Computed values

Ni3PO7 in R3m, No. 160 was studied in RPA@r2SCAN (remark: not the ground state; doubtful: it includes the strain energy of another functional's geometry), where its formation energy equals -1.11 eV/atom.
Within r2SCAN, Ti2Ir in I4/mcm is found to have a formation energy of -0.66 eV/atom.
WTa3C4 in Pm-3m, No. 221 was studied in RPA@r2SCAN, where its formation energy equals -0.49 eV/atom.
Al3Cu3Ni in R3m, No. 160 was studied in r2SCAN, where its formation energy equals -0.18 eV/atom.